We ran r²SCAN on r²SCAN+rVV10 geometries on an F atom (bonded to In of the surface) of reacted F2 (split into F (on P) and F (on In)) on bare, unpassivated (110) InP (surface concentration Γ = 0.68 nm⁻²) (remark: other products may be lower) and found that its Bader charge of F (ground state) is -0.74 e, its Bader charge of F (with the core hole, counting its charge) is 0.00 e and its adsorbate's gain of Bader electrons with the core hole (which overstates the charge transfer) is 0.25. We ran RPBE//rev-vdW-DF2 on CH3I(a) → CH3(a) + I(a) on the Mo(111) facet (remark: not checked against measurements) and found that its reaction energy (each species adsorbed separately) is -1.98 eV.